[r2SCAN] V2SbTe2 (P63/mmc) (remark: doubtful: it includes the strain energy of another functional's geometry): formation energy per atom = -0.35 eV/atom
[PET-OMat-S (machine-learned potential)] PdNi2Sn (Fm-3m): formation energy per atom = -0.22 eV/atom
[r2SCAN] yttrium orthoaluminate (YAlO3) (R-3c): formation energy per atom = -3.62 eV/atom; vs experiment: YAlO3 (perovskite, Pnma): formation enthalpy = -1813.4 kJ/mol (298 K)
[r2SCAN] ordered Hf0.5Zr0.5O2 (P-421m): formation energy per atom = -3.72 eV/atom